First-principles data

rSCAN predicts that orthorhombic TaWMo [Cmmm, #65] (remark: doubtful: it includes the strain energy of another functional's geometry) has an excess enthalpy over a mechanical mixture of Fmmm W₂Mo and Fmmm Ta₂Mo of -81.21 meV per atom.